DFT results

compound	space group	method	remark	ΔE (vs. P1 phase) [meV atom⁻¹]
AlSe₂	P6₃/mmc	r2SCAN+D3(BJ)	-	229.6
SiO2	P6222	BKS (force field)	-	-209.0
selenium dioxide	I4₁/amd	PBEsol+D3(BJ)	doubtful: it includes the strain energy of another functional's geometry	307.7